Computed values

When interstitial F paired with a lattice vacancy in diamond cubic Si (charge 0, spin 1/2, about Cs symmetry, nucleus: Si with 4 Si at 2.35 to 2.36 Å, 3.72 Å from the atom with the most spin) is calculated with PBEsol on HSE06 geometries, the net spin on the atom (in its Voronoi cell) is 0.037 electrons.